Simulation summary

According to hybrid DFT (HSE06), K₂H₂P₂O₆·2H₂O (P2₁/c) has a calculated lowest direct bandgap of 6.84 eV and a calculated band gap including spin-orbit coupling of 6.83 eV. At the DFT (r2SCAN) level, AgCd2AlO4 (I-42m) shows a conduction-band density-of-states effective mass of 0.23 m0, a N_C (300 K) of 2.8e+18 per cm³, an effective hole mass of 2.4 m0, a density of states effective mass of holes of 7.1 m0, a valence band effective density of states N_v at 300 K of 4.7e+20 per cm³ and an energy offset between the first and second valence bands of 0.83 eV.